Calculated properties

- monoclinic zirconium dioxide, complex of a Nb atom occupying a Zr lattice site and F in an interstitial position, charge -1, spin 1/2, about C1 symmetry, nucleus: Zr with 7 O at 2.05 to 2.30 Å, 3.38 Å from the atom with the most spin: PBEsol on HSE06 geometries (remark: hardly checked against measurements for such a metal; the isotropic part is numerically unsure by about 3 MHz; the isotropic part lacks core polarization) isotropic ⁹¹Zr hyperfine coupling a -4.31 MHz